rock-salt MgO, sulfur incorporated on the oxygen sublattice, charge +3, spin 1/2, about C1 symmetry, nucleus: S with 1 O at 1.69 Å and 6 Mg at 2.20 to 2.74 Å, part of the defect and with the most spin
functional: DD-PBE0 on HSE06 geometries
remark: this charge is never the stable one; the sign means little, as η is near 1
quadrupole coupling constant (QCC) eQV_zz/h for sulfur-33: -50.3 MHz

OH-terminated α-cristobalite SiO2(101) with 4.9 single Si-OH groups per nm², band of the O-H stretch of weakly hydrogen-bonded OH bonded to Si (the lower in wavenumber of 2 such; 2 modes per cell) at the reacting site before the step O-H* + SiMe3(NMe2) → O-SiMe3* + HNMe2, simulation cell of 1.6 nm²
functional: rev-vdW-DF2
average length of the stretching bonds: 0.981 Å

the gas-phase dissociative electron attachment e⁻ + Cr(CO)5(PF3) → Cr(CO)5⁻ + PF3
functional: B2GP-PLYP-D3(BJ)//ωB97X-D3(BJ)
remark: not checked against measurements; spin-contaminated
reaction threshold energy from thermochemistry at 0 K: 0.27 eV

additional He atom in a-Ru50Ta50, in one cell, at the highest saddle of the easiest endless path, with nearby atoms Ta 2.00, Ta 2.01, Ta 2.25, Ta 2.36, Ta 2.53 Å away, without zero-point energy
functional: r2SCAN meta-GGA
remark: not checked against measurements; for H in metallic glasses such barriers are mostly above the measured ones; a learned potential made the glass
permeation barrier per He atom with respect to He gas: 4.15 eV
activation energy for diffusion: 1.29 eV

amorphous Ga-Zn-O with Ga:Zn = 2:1, Zn atom (neighbours O at 1.93, 1.94, 2.21 and 2.34 Å; H at 1.75 Å; nearest metal Ga at 2.85 Å; 1.75 Å from the defect) at an O vacancy holding two H (charge +1; as H2; the missing O was bonded to 2 Ga and 2 Zn; nearest metals Ga at 2.2 Å, Ga at 2.3 Å, Zn at 2.3 Å, Zn at 2.4 Å and Zn at 3.4 Å)
functional: LAK on r2SCAN geometries
remark: a learned potential made the glass; this form is never the stable one in HSE06
l = 0 component of the spin population in the atom's PAW augmentation sphere: 0.039 electrons
p spin population ρ_p inside the atom's PAW sphere: 0.032 electrons
spin-up minus spin-down d occupation in the atom's PAW sphere: 0.016 electrons

gas-phase insertion TaH3Cp2 + GeH2 → TaH2(GeH3)Cp2
functional: PBE0-D3(BJ)//ωB97X-D3(BJ)
remark: the same calculation in ωB97M-V missed its lab check on activation energies
activation enthalpy ΔH‡ at 298 K for the singlet pathway from isolated reactants: -100.0 kJ/mol

an O vacancy in amorphous Ga-Sn oxide (Ga:Sn = 1:1), mean over sites, Fermi level at the conduction band minimum, against ½O2
functional: DD-PBE0
remark: a learned potential made the glass; not checked against measurements; some of its traps are shallow in r2SCAN, and may ionise in a larger cell; at some sites another trap is over 1 eV lower
ΔE_f (charge 0): 3.24 eV

bare Si0.5Ge0.5(100) in the p(2×2) buckled-dimer reconstruction, N atom (bonded to 2 C and Hf, and to Si of the surface) of intact adsorbed HfCp(NMe2)3, adsorption density 0.82 nm⁻²
functional: HSE06 ΔSCF on r2SCAN+rVV10 geometries
remark: not checked against measurements; one random arrangement of the alloy; partly dissociated, with a bond stretched by over 18%; at best metastable, as a reacted form is lower
core-level N 1s binding-energy shift relative to N bonded to 2 C and Hf in gaseous HfCp(NMe2)3, a mean over 3 such atoms: 1.18 eV

Ru (No. 194), ordered alloy with cadmium at a site fraction x = 1/16 on the ruthenium sublattice, charge-neutral Ru15Cd cell with P-6m2 symmetry
functional: r2SCAN meta-GGA
remark: good to about 1 Å³
volume change per Cd atom relative to the pure host: 5.1 Å3

clean InP (110) facet, neutral S atom on P's site, surface supercell of 1.47 nm²
functional: HSE06-D3(BJ)//r2SCAN+rVV10
remark: r2SCAN+rVV10 missed its lab check; its electronic state is in doubt; may include the trapping of the dopant's carrier
segregation energy from the 6th layer to the outermost layer, negative when segregation is favoured: -1.11 eV
subsurface segregation energy from layer 6 to layer 2, negative if favored: -0.54 eV
E(layer 3) − E(layer 6): -0.27 eV
segregation energy from layer 6 to layer 4, negative if favorable: -0.18 eV

polar o-phase (Pca21) ZrO2 (001) film with 6 layers of metal ions and vacuum on both sides, polar axis [001], 1×2 slab with 2 OH⁻ added to the positively poled face and 2 H⁺ to the negatively poled face, 1 Zr replaced by Ca and 1 O removed per 53 Å² cell, Ca in the outermost cation layer of the negatively poled face
functional: r2SCAN on r2SCAN+rVV10 geometries
remark: the same calculation in r2SCAN+rVV10 missed its lab check; includes a lasting rearrangement of the host; includes a rearrangement of a face with the dopants in the middle
E(Ca at site) − E(Ca at mid-film), negative if favorable: -0.701 eV per Ca

(111)-oriented silicon with hydrogen surface termination outside the reaction site, those unreacted Si-H bonds that were held in place (5 per cell) around the step SiHCl3(g) → SiHCl2* + Cl* (at two neighbouring top atoms (bare Si and bare Si)), simulation cell of 1.2 nm²
functional: finite-field PBEsol
remark: not checked against measurements; the product may have lower forms; each bond is taken as a local mode
sum of the infrared intensities of their stretching vibrations after the step, for light polarized along the surface normal: 27 km/mol

Si3N4/Al0.25Ga0.75N stack with interfaces on the polar Al0.25Ga0.75N faces, Si atom (bonded to 4 N at 1.71 to 1.81 Å; 1.8 Å from the defect's centre; 4.3 Å into the amorphous Si3N4 from the interface at the N face (000-1) of Al0.25Ga0.75N) at an N dangling bond (backed by two Si) (charge +1; 3.4 Å into the amorphous Si3N4 from the interface at the N face (000-1) of Al0.25Ga0.75N) in a stack
functional: HSE06 ΔSCF
remark: atoms' shifts narrowly missed their lab check; one small model of the interface; the defect has rebonded away from its first site; the frozen core made Si's shifts 12% too large in test molecules
E_B(Si 2p, with defect) − E_B(Si 2p, same atom without defect): 0.43 eV

SnO2(110) (rutile, initially clean) following 1:2 O-to-Br exchange of 2.3 O/nm², cell area 1.29 nm²
functional: r2SCAN+rVV10
remark: sensitive to the slab's thickness
Bader charge state (average net charge) of newly added Br attached to 2 Sn: -0.46 e
average Br–Sn bond length of added Br bonded to 2 Sn: 2.631 Å

bare (110)-oriented tungsten surface, O atom (bonded to N, and to W of the surface) of intact adsorbed N2O, adsorption density 0.88 nm⁻²
functional: PBEsol ΔSCF on r2SCAN+rVV10 geometries
remark: its lab check passed, but had no case like this; at best metastable, as a reacted form is lower
O 1s core-level binding energy relative to E_F (calibrated against one experimental peak): 530.88 eV

amorphous In-Zn oxide (In:Zn = 5:1), O atom (bonded to 4 In; 3.35 Å from the defect) at an O vacancy (charge 0; the missing O was bonded to 1 In and 2 Zn; nearest metals Zn at 1.6 Å, Zn at 1.6 Å, In at 1.8 Å, In at 3.1 Å and In at 3.6 Å)
functional: HSE06 on r2SCAN geometries
remark: such values missed their lab check; a learned potential made the glass
NQCC C_Q for ¹⁷O: 2.60 MHz

zinc-blende AsGa (No. 216), pair made of silicon incorporated on the arsenic sublattice and tin incorporated on the gallium sublattice, charge 0, atom: As with 3 Ga at 2.45 to 2.47 Å and 1 Sn at 2.61 Å, 2.6 Å from the defect
functional: r2SCAN ΔSCF
remark: such values missed their lab check; one k-point can split like atoms by about 0.3 eV
ΔBE(As 3d) vs. defect-free bulk: 0.17 eV
As 3d initial-state CLS vs. defect-free bulk: 0.21 eV
core-hole screening component of the arsenic 3d XPS chemical shift vs. the defect-free crystal: -0.04 eV

N on O's site with added H near the interface of amorphous HfO2 on amorphous InGaZn4O7, 6.7 Å into the amorphous InGaZn4O7 from interface 1
functional: HSE06 hybrid DFT
remark: one site in one model; a metastable level; the glass itself may hold the carrier; the passivant doesn't stay bonded at the defect; includes a wider rearrangement of the stack; an unsure charge correction; its depth differs with its charge; this method missed its lab check
(+6/+5) charge transition level above the VBM of amorphous InGaZn4O7: 2.23 eV

wurtzite AlN (No. 186), gold incorporated on the aluminum sublattice, charge -1, spin 1/2, about C3v symmetry, nucleus: Al with 4 N at 1.84 to 1.91 Å, 3.09 Å from the atom with the most spin, mean of 3 alike
functional: DD-PBE0 on HSE06 geometries
remark: the isotropic part lacks core polarization
²⁷Al isotropic hyperfine coupling constant: 2.57 MHz
²⁷Al dipolar hyperfine coupling b (A_∥ = a_iso + 2b): 0.79 MHz

the aqueous cleavage of the Ta-O bond of TaO(OH)2-OTaO(OH)2 (a cluster model of Ta2O5) by acid hydrolysis with H3O⁺, 6 further explicit waters, etchant at 1 mol/L, hydrolysis
functional: ωB97M-V/SMD//B3LYP-D4
remark: this method missed its lab check; the metal has fewer neighbors than in many solids, so may react far more easily than its film; the metal may hold too few waters; ωB97M-V's barriers on metals are below measured ones; forms with a further bridge, which can be much lower, were left out
gas-phase ΔE_el part of the activation Gibbs energy at 25 °C: 122.4 kJ/mol
implicit-solvent correction to the activation free energy at 25 °C: -52.7 kJ/mol
ZPE correction to the activation free energy at 25 °C: -0.4 kJ/mol
thermal enthalpy correction to ΔG‡ (excluding ZPE) at 25 °C: -0.3 kJ/mol
entropy term (-TΔS) of the free energy barrier at 25 °C: -2.8 kJ/mol

amorphous In-Ga-O with In:Ga = 1:2, In atom (neighbours O at 2.06, 2.12, 2.14, 2.21 and 2.29 Å; nearest metal In at 3.12 Å; 2.2 Å from the defect) at an O vacancy (charge +2; the missing O was bonded to 2 In and 1 Ga; nearest metals In at 2.2 Å, In at 2.3 Å, Ga at 2.8 Å, Ga at 3.3 Å and Ga at 3.5 Å)
functional: r2SCAN ΔSCF
remark: not checked against measurements; a learned potential made the glass; includes a lasting rearrangement of the glass; without the cell's charged background, about 0.2 eV higher per unit of positive charge
indium 3d core-level binding energy minus its mean value in the film without defects: 0.61 eV

gaseous CuCl2, name: copper dichloride
functional: B2GP-PLYP-D3(BJ)//ωB97X-D3(BJ)
remark: this method's mean absolute error is over its lab check's limit; the double hybrid and the other functionals disagree
adiabatic electron affinity: 4.92 eV

hafnon (HfO4Si), pair made of yttrium incorporated on the hafnium sublattice and yttrium incorporated on the hafnium sublattice, charge 0, spin 1, about C2h symmetry, nucleus: O with 1 Si at 1.59 Å, 1 Hf at 2.10 Å and 1 Y at 2.36 Å, 2.49 Å from the atom with the most spin, mean of 2 alike
functional: PBEsol on HSE06 geometries
¹⁷O isotropic hyperfine coupling constant: -0.01 MHz
axial component of the ¹⁷O hyperfine tensor, (A∥ − A_iso)/2: -3.02 MHz
¹⁷O C_Q: -2.66 MHz
local spin population from Voronoi analysis: 0.039 electrons

α-Al2O3 (R-3c), Cl on O's site next to F on O's site, charge -1, spin 1/2, about C1 symmetry, nucleus: O with 3 Al at 1.76 to 1.85 Å, 2.6 Å from the atom with the most spin
functional: HSE06 hybrid DFT
remark: this charge is never the stable one
¹⁷O isotropic hyperfine coupling constant: -60.3 MHz
axial component of the ¹⁷O hyperfine tensor, (A∥ − A_iso)/2: -6.53 MHz
¹⁷O C_Q: 3.45 MHz
asymmetry parameter η: 0.24
local spin population from Voronoi analysis: 0.048 electrons
local s-channel spin population (PAW-sphere projection): 0.007 electrons